Computed values

1. slab model of the tetragonal HfO2 (112) surface (P42/nmc, free-standing, 7 cation layers), indexed on a 3.6 × 3.6 × 5.2 Å cell, bare: r2SCAN+rVV10 (remark: not checked against measurements; the film left that phase as it relaxed, and what it became depends on the search) average bond length in cation layer 1 from the surface with the higher vacuum level 2.064 Å, average bond length in cation layer 2 from the surface with the higher vacuum level 2.084 Å, average bond length in cation layer 3 from the surface with the higher vacuum level 2.126 Å, average bond length in cation layer 4 from the surface with the higher vacuum level 2.121 Å, average bond length in cation layer 5 from the surface with the higher vacuum level 2.121 Å, average bond length in cation layer 6 from the surface with the higher vacuum level 2.081 Å
2. freestanding (011)-oriented Hf0.5Zr0.5O2 thin film 4 cation layers thick, cut from the ferroelectric orthorhombic Pca2_1 phase, polar axis c, Hf and Zr in alternate planes, with 3 H2O taken up on each face and 1 × (H⁺ taken off on the positive face and H⁺ added on the negative face) per 37 Å² cell: r2SCAN+rVV10 (remark: not checked against measurements) mean bond length in cation plane 1 from the P+ surface 2.129 Å, mean bond length in cation plane 2 from the P+ surface 2.140 Å, mean bond length in cation plane 3 from the P+ surface 2.137 Å, mean bond length in cation plane 4 from the P+ surface 2.126 Å
3. freestanding (111)-oriented ZrO2 thin film 5 cation layers thick, cut from the ferroelectric orthorhombic Pca2_1 phase, polar axis c, with 2 × (F⁻ added on the positive face and O replaced by F on the negative face) per 46 Å² cell: r2SCAN+rVV10 (remark: not checked against measurements) mean bond length in cation plane 1 from the P+ surface 2.118 Å, mean bond length in cation plane 2 from the P+ surface 2.155 Å, mean bond length in cation plane 3 from the P+ surface 2.158 Å, mean bond length in cation plane 4 from the P+ surface 2.154 Å, mean bond length in cation plane 5 from the P+ surface 2.118 Å